DFT results

DFT-r2SCAN gives hexagonal SnAuPr (P63mc) a formation energy of -0.95 eV per atom.
HSE12s gives Ga5PBi3Sb (R3m) an atomic volume of 28.9 Å³ per atom.